copper zinc tin sulfide (Cu2ZnSnS4) (space group Ama2), ε_[100] = +1.6%, uniaxial / PBEsol / spectral reflectance at 589 nm: 25.04 % / n at 589 nm: 2.776 / extinction coefficient at 589 nm: 0.746 / n at 193 nm: 2.135 / extinction coefficient at 193 nm: 2.113; vs measured: unstrained Cu2ZnSnS4 (I-4): refractive index 1.912 (at 193.7 nm, 300 K, spectroscopic ellipsometry)
CuCNSe (space group P63mc), on the lattice of CuCNS / HSE06+BSE / spectral reflectance at 589 nm: 19.09 % / n at 589 nm: 2.551
InSbSeTe2 (space group R3m), under 8 GPa pressure / TPSS / spectral reflectance at 589 nm: 60.06 % / n at 589 nm: 4.714 / extinction coefficient at 589 nm: 3.815 / n at 193 nm: 1.411 / extinction coefficient at 193 nm: 2.054
chalcopyrite CuBSe2, (001) in-plane biaxial strain of -4.5% / HSE06+BSE / spectral reflectance at 589 nm: 28.16 % / n at 589 nm: 3.261
zirconium tungsten nitride (Zr4WN4) (space group I4/m) / r2SCAN / spectral reflectance at 589 nm: 53.23 % / n at 589 nm: 2.972 / extinction coefficient at 589 nm: 3.105 / n at 193 nm: 2.221 / extinction coefficient at 193 nm: 1.619
pyrite-type ZnO2, ε_[110] = +1%, uniaxial / PBEsol / spectral reflectance at 589 nm: 13.93 % / n at 589 nm: 2.191 / extinction coefficient at 589 nm: 0.000 / n at 193 nm: 2.136 / extinction coefficient at 193 nm: 0.569
hexagonal WC / r2SCAN / spectral reflectance at 589 nm: 43.95 % / n at 589 nm: 4.621 / extinction coefficient at 589 nm: 1.175 / n at 193 nm: 2.474 / extinction coefficient at 193 nm: 2.011
titanium cobalt ruthenium silicide (Ti3Co2RuSi3) (space group Amm2) / MS0 / spectral reflectance at 589 nm: 57.20 % / n at 589 nm: 3.943 / extinction coefficient at 589 nm: 3.524 / n at 193 nm: 1.949 / extinction coefficient at 193 nm: 1.869
NiFeYBaO5 (space group P4mm) / r2SCAN / spectral reflectance at 589 nm: 18.31 % / n at 589 nm: 2.368 / extinction coefficient at 589 nm: 0.502 / n at 193 nm: 2.255 / extinction coefficient at 193 nm: 0.749
cobalt palladium arsenide (CoPdAs) (space group Pnma) / r2SCAN / spectral reflectance at 589 nm: 52.53 % / n at 589 nm: 3.392 / extinction coefficient at 589 nm: 3.049 / n at 193 nm: 1.898 / extinction coefficient at 193 nm: 2.032
Nb-Ir compound NbIr (space group P4/mmm), ε_[001] = +1%, uniaxial / MN12-L / spectral reflectance at 589 nm: 54.37 % / n at 589 nm: 4.411 / extinction coefficient at 589 nm: 3.064 / n at 193 nm: 1.288 / extinction coefficient at 193 nm: 2.814
Ru-Ir-Co compound RuIrCo (space group Pmm2) / PBEsol / spectral reflectance at 589 nm: 76.12 % / n at 589 nm: 3.052 / n at 193 nm: 0.852
Pt3Pd2Cu (space group P-3m1) / r2SCAN / spectral reflectance at 589 nm: 72.39 % / n at 589 nm: 1.999 / extinction coefficient at 589 nm: 4.468 / n at 193 nm: 1.313 / extinction coefficient at 193 nm: 1.478
Hg3GeS2Se2 (space group Cmmm) / PBEsol / spectral reflectance at 589 nm: 45.06 % / n at 589 nm: 3.886 / n at 193 nm: 1.004 / extinction coefficient at 193 nm: 1.665
Pt2Ni3B2 (space group C2/m), at 4.5 GPa / r2SCAN / spectral reflectance at 589 nm: 59.28 % / n at 589 nm: 2.564 / extinction coefficient at 589 nm: 3.533 / n at 193 nm: 1.860 / extinction coefficient at 193 nm: 1.667
Lu2TaNbO8 (space group P2) / HSE06+BSE / spectral reflectance at 589 nm: 13.76 % / n at 589 nm: 2.179
AgGaO2 (space group Pna21), -1% biaxial strain in the (100) plane / PBEsol / spectral reflectance at 589 nm: 15.28 % / n at 589 nm: 2.194 / extinction coefficient at 589 nm: 0.397 / n at 193 nm: 1.929 / extinction coefficient at 193 nm: 0.696
Pd-Zn-Bi compound Pd5ZnBi (space group P4/mmm), (001) in-plane biaxial strain of +2% / PBEsol / spectral reflectance at 589 nm: 65.22 % / n at 589 nm: 2.477 / extinction coefficient at 589 nm: 4.050 / n at 193 nm: 1.250 / extinction coefficient at 193 nm: 1.606
B11 AuTi (space group P4/nmm), (110) in-plane biaxial strain of -3% / r2SCAN / spectral reflectance at 589 nm: 54.17 % / n at 589 nm: 3.650 / extinction coefficient at 589 nm: 3.199 / n at 193 nm: 1.526 / extinction coefficient at 193 nm: 2.515
tantalum tungsten boride (TaW2B4) (space group Immm) / EV93 / spectral reflectance at 589 nm: 68.44 % / n at 589 nm: 2.701 / extinction coefficient at 589 nm: 4.531 / n at 193 nm: 2.202 / extinction coefficient at 193 nm: 2.219
cesium copper fluoride (CsCuF4) (space group P4/mmm) / r2SCAN (remark: doubtful: two programs disagree under PBEsol) / spectral reflectance at 589 nm: 6.111 % / extinction coefficient at 589 nm: 0.460
zinc oxide (ZnO) (space group P3m1), ε_[11-20] = -1.2%, uniaxial / HSE06 / spectral reflectance at 589 nm: 11.86 % / n at 589 nm: 2.050 / extinction coefficient at 589 nm: 0.000 / n at 193 nm: 1.887 / extinction coefficient at 193 nm: 0.332; vs measured: unstrained ZnO (zincite, P63mc): refractive index 2.013 (at 589 nm)
Mo-Cu-Al compound MoCuAl2 (space group P4/mmm), (100) in-plane biaxial strain of -1.2% / r2SCAN / spectral reflectance at 589 nm: 44.92 % / n at 589 nm: 3.161 / extinction coefficient at 589 nm: 2.375 / n at 193 nm: 2.358 / extinction coefficient at 193 nm: 2.560
calcium iridium oxide (Ca2IrO4) (space group Cmce), under 8 GPa pressure / PBEsol (remark: doubtful: two programs disagree under PBEsol) / spectral reflectance at 589 nm: 16.96 % / n at 589 nm: 2.400
Ag2HgSnS3Se (space group Pc) / PBEsol / spectral reflectance at 589 nm: 26.62 % / n at 589 nm: 2.786 / extinction coefficient at 589 nm: 0.924 / n at 193 nm: 1.944 / extinction coefficient at 193 nm: 1.759
nickel platinum silicide (NiPt3Si8) (space group Pm-3m), (110) in-plane biaxial strain of +1.2% / PBEsol / spectral reflectance at 589 nm: 43.96 % / extinction coefficient at 193 nm: 2.270
barium lanthanum oxide (Ba2La2O5) (space group P21/c) / HLE17 / spectral reflectance at 589 nm: 13.04 % / n at 589 nm: 2.131 / extinction coefficient at 589 nm: 0.000 / n at 193 nm: 2.398 / extinction coefficient at 193 nm: 0.591
cadmium mercury oxide (Cd4HgO5) (space group I4/m) / PBEsol / spectral reflectance at 589 nm: 26.25 % / n at 589 nm: 2.893 / n at 193 nm: 1.821 / extinction coefficient at 193 nm: 1.293
trirutile Bi2MgO6, +2% (001) biaxial strain, out-of-plane dimension fixed / rMS-RPBEl / spectral reflectance at 589 nm: 21.20 % / n at 589 nm: 2.557 / extinction coefficient at 589 nm: 0.572 / n at 193 nm: 2.051 / extinction coefficient at 193 nm: 0.639
1T-PdSe2 (space group P-3m1), ε_[1-100] = +2%, uniaxial / r2SCAN / spectral reflectance at 589 nm: 65.72 % / n at 589 nm: 3.130 / extinction coefficient at 589 nm: 4.412 / n at 193 nm: 1.469 / extinction coefficient at 193 nm: 0.673
hafnium zirconium molybdenum selenide (HfZrMoSe6) (space group R3) / LDA (remark: doubtful) / spectral reflectance at 589 nm: 34.92 % / n at 589 nm: 2.465 / extinction coefficient at 589 nm: 1.773 / n at 193 nm: 1.976 / extinction coefficient at 193 nm: 2.188
Ti-W-Mn compound TiW2Mn (space group P4/nmm), +2.4% (001) biaxial strain, out-of-plane dimension fixed / PBEsol / spectral reflectance at 589 nm: 60.47 % / n at 589 nm: 4.248 / extinction coefficient at 589 nm: 3.930 / n at 193 nm: 0.911 / extinction coefficient at 193 nm: 2.870